DFT results

crystal & symmetry & system & method & cost of the cheapest exchange of two atoms by a learned potential [eV] & height of the lowest other order in a small cell by a learned potential [meV per atom] \\
\hline
IrNiNb & Imm2 & pair: Ir Ni & a learned potential & 0.35 & 12 \\